First-principles data

## non-defective Si-O bond near the SiO2-on-GaN interface (polar faces), 1.3 Å into the amorphous SiO2 from interface 1, the Ga face, (0001), of GaN against SiO2, total charge 0, reaction: among the atoms of Si-O + HCl, a step that breaks O-H and forms O-H
r²SCAN results
remark: one path at one site in one model; a more direct path may be much lower; not checked against measurements
apparent activation energy relative to the separated neutral site and gas-phase HCl: -0.19 eV

## normal Si-O bond near the interface of a-HfO2 on a-SiO2, 1.3 Å into the amorphous SiO2 from interface 1, total charge 0, reaction: among the atoms of Si-O + HCl, a step that breaks Cl-H and forms O-H and Si-Cl
HISS results
remark: one path at one site in one model; a more direct path may be much lower; more than one step, with one saddle converged; not checked against measurements
apparent activation energy relative to the separated neutral site and gas-phase HCl: 3.46 eV